Simulation summary

0.25 ML O(hcp)/Ru(0001)-(2×2), C atom (in C2H5; bonded to 3 H and C) of reacted RuCpEt(CO)2 (split into C7H5O2Ru (on Ru) and C2H5 (on Ru)), adsorption density 0.99 nm⁻² by PBEsol ΔSCF on r²SCAN+rVV10 geometries (remark: its lab check passed, but had no case like this; other products may be lower) -> C 1s BE (vs. EF, one-point calibration to experiment) 284.19 eV
clean α-Al2O3(0001), C atom (in C2H5Al; bonded to 3 H and C) of reacted AlEt3 (split into C2H5Al (on O) and 2 × C2H5 (on Al)), adsorption density 0.73 nm⁻² by PBEsol ΔSCF on r²SCAN+rVV10 geometries (remark: its lab check passed, but had no case like this; other products may be lower) -> C 1s core ionization energy (relative to the vacuum level of the surface with no adsorbate, calibrated using one experimental peak) 288.95 eV